## 6H-perovskite LiBa3Ir2O9, (21-30) face
DFT (r2SCAN) results
surface energy γ: 0.72 J/m²

## SrPd2Ga2 (space group P4/nmm)
linear response in r²SCAN results
λ: 0.63

## K2CeAg2S4 (space group C2/m)
r²SCAN+rVV10 results
calculated band gap: 0.56 eV

## chalcopyrite CuAlTe2
DFT (r2SCAN) results
ρ: 5.24 g/cm³
formation energy with respect to competing phases: -35 meV per atom
E_coh: 3.43 eV atom⁻¹
experiment: density = 5.5 g/cm³ (chalcopyrite)